First-principles data

[vdW-DF2] Sr2O5I(0 0 1) slab (C2), film thickness 11.3 Å: WF = 3.59 eV
[N12] Ca4Zn3In(1 0 0) slab (I4/mmm), film thickness 7.8 Å: WF = 2.96 eV
[DFT-LDA] ZrSn2Se6, antimony at the selenium position in a sheet, 1/24 substitution (remark: doubtful): WF = 5.69 eV
[HSE12s+SOC] NbCu2(11-20) slab (P6/mmm), film thickness 10.6 Å: WF = 4.61 eV
[BEEF-vdW] PdNb2Te6, 2D sheet: WF = 4.91 eV
[HISS] Au2Ga2Sn(0001) slab (P63/mmc), film thickness 12.8 Å: WF = 4.18 eV
[GGA-PBEsol] In3Te(1 1 0) slab (P4/mmm), film thickness 5.6 Å: WF = 4.13 eV
[HISS] Mg5LaAg4 (P4/mmm), (110) surface, 9.3 Å film: WF = 3.72 eV
[r²SCAN] Hf4FeSi(1 0 1) slab (P4/mcc), film thickness 4.1 Å: WF = 3.74 eV
[GGA-PBEsol] LaCoAl(0 0 1) slab (P21/c), film thickness 10.1 Å: WF = 3.23 eV
[r²SCAN] Pd8Sn (I4/mmm), (110) surface, 17.6 Å film: WF = 4.89 eV
[GGA-PBEsol] Hf2TiNbN4(1 0 0) slab (I-4m2), film thickness 4.4 Å (remark: doubtful): WF = 2.79 eV